When pristine bcc Mo (pulled normal to (431) at 0 K with the lateral lattice held and no shear, in its smallest cell, which allows no slip) is calculated with r2SCAN, the mean lateral stress (at the highest normal stress, tension positive) is 27.6 GPa. We ran r2SCAN on the Σ3 (112)[1-10] symmetric tilt grain boundary in CsCl-type IrAl (pulled along its normal at 0 K with the lateral lattice held, 40-site bicrystal 4.2 Å across at its narrowest with boundaries 12 Å apart, 450 eV cutoff) and found that its mean lateral stress (at the highest normal stress, tension positive) is 16.9 GPa and its shear stress on the boundary plane (at the highest normal stress) is 0.1 GPa. When interstitial H at the Σ5 (210)[001] symmetric tilt grain boundary in fcc Cu (one H atom per 0.14 nm² of boundary, pulled along its normal at 0 K with the lateral lattice held, 30-site bicrystal 3.6 Å across at its narrowest with boundaries 12 Å apart) is calculated with r2SCAN, the mean lateral stress (at the highest normal stress, tension positive) is 9.2 GPa and the shear stress on the boundary plane (at the highest normal stress) is 0.0 GPa.